First-principles data

With r²SCAN+rVV10, we obtain for 2L MgCl2 (parallel, AbC AbC) (anion positions in capital letters, lowest atomic plane first) (remark: not checked against measurements; the conduction edge is a shallow state that may depend on the vacuum's width) a conduction band minimum at Γ relative to the top vacuum level of -1.766 eV, a wavefunction weight on layer 1 from the bottom at the conduction band edge Ec of 50 % and a wavefunction weight on layer 2 from the bottom at the conduction band edge Ec of 50 %.